Calculated properties

* HgZnTe2 in P3m1: TPSS average volume per atom 32.7 Å^3/atom
* C, two-dimensional crystal, uniaxially strained in-plane by +1%, normal to a shortest lattice vector: DFT-PBEsol lowest zone-center optical phonon frequency (negative if imaginary) 875.4 cm-1
* CoFe in Amm2, -1.5% uniaxial strain along [001]: DFT-PBE calculated band gap 0.00 eV [measured: unstrained CoFe (phase not stated): band gap 0 eV (metallic, no gap)]
* LiPd in P-6m2, ε_biax = +3% in the (10-10) plane, all other strains zero: DFT-PBEsol (remark: without LO-TO splitting) highest-frequency Γ mode without LO–TO splitting 361 cm-1